formula  symmetry  theory  remark  result
FeSbS2Se2  P-6m2  rVV10  not the ground state  mass density 5.070 g cm⁻³; average nearest-neighbor distance 2.603 Å; length of lattice vector a 3.577 Å; c 11.81 Å; Sb-site bond length averaged over the 6 nearest neighbours 2.715 Å
CaNi₂Si  P6₃/mmc  vdW-DF-cx  doubtful: it includes the strain energy of another functional's geometry  ΔHf -0.54 eV/atom